Simulation summary

1. Ir3Pb2Al (space group P4/mmm, No. 123), same cell size and shape as Ir3Ga2Al: PET-OMAD-S (machine-learned potential) (remark: without LO-TO splitting) ω_max(Γ) 433 cm⁻¹
2. RbPbI3 (space group I4/mcm): GGA-PBEsol (remark: without LO-TO splitting) ω_max(Γ) 116 cm⁻¹
3. CsAuCdTe2 (space group Cmme, No. 67): GGA-PBEsol (remark: without LO-TO splitting) ω_max(Γ) 195 cm⁻¹
4. sodium digermanate (space group C2/m, No. 12): r²SCAN (remark: without LO-TO splitting) ω_max(Γ) 885 cm⁻¹
5. Sc4TiVCo6 (space group C2/m, No. 12): PET-OMat-S (machine-learned potential) (remark: without LO-TO splitting) ω_max(Γ) 300 cm⁻¹
6. AlB2N3 (space group Cmc21), at 4 GPa: GGA-PBEsol (remark: without LO-TO splitting) ω_max(Γ) 1121 cm⁻¹
7. Zn2Y2Cu2As3P (space group Cm, No. 8), under biaxial strain of -2% in the (001) plane: PET-OMAD-S (machine-learned potential) (remark: without LO-TO splitting) ω_max(Γ) 297 cm⁻¹
8. Sn2HfGeN4 (space group Cm, No. 8), +1% [010] uniaxial strain: GGA-PBEsol (remark: without LO-TO splitting) ω_max(Γ) 768 cm⁻¹
9. Ca2Hg2SiGe (space group P-6m2, No. 187): PET-OMAD-S (machine-learned potential) (remark: without LO-TO splitting) ω_max(Γ) 270 cm⁻¹
10. Mg4ZnO5 (space group C2/m): PET-MAD-S 1.6 (machine-learned potential) (remark: without LO-TO splitting) ω_max(Γ) 591 cm⁻¹
11. NiNO2F6 (space group Cmmm), at 1.5 GPa: HSE06+D3(BJ) (remark: without LO-TO splitting) ω_max(Γ) 2513 cm⁻¹
12. Al3P2Sb (space group Imm2, No. 44): GGA-PBEsol (remark: without LO-TO splitting) ω_max(Γ) 428 cm⁻¹